First-principles data

AlC₂GeNb₄(11-20) surface (space group P-6m2), d_slab = 7.9 Å
functional: GGA-PBEsol
E_surf: 2.70 J m⁻²

wolframite-type O₄ScTa, vanadium-for-Sc substitution, 1/4 substitution
functional: vdW-DF-C09
remark: doubtful: it includes the strain energy of another functional's geometry
energy of substitution: 4.05 eV

2H-BaNiO₃, Mo_{Ni}, 25% Mo doping
functional: HSE
computed widest DOS gap near the Fermi level EF: 2.856 eV
computed energy gap between occupied and unoccupied states: 2.856 eV
M_tot per cell: 2 μB
largest atomic spin magnetic moment: 1.635 μB

Ti4W (space group P21/m), (010) surface, 6.9 Å film
functional: HISS
remark: doubtful: it includes the strain energy of another functional's geometry
E_surf: 2.48 J m⁻²